Computed values

Crystal & Space group & Theory & Average distance from As to its 7 nearest neighbors [Å] & Average distance from Sb to its 7 nearest neighbors [Å] \\
\hline
ordered MgZn2Sb0.5As1.5 & Cm, monoclinic & DFT (PBEsol) & 2.670 & 2.784 \\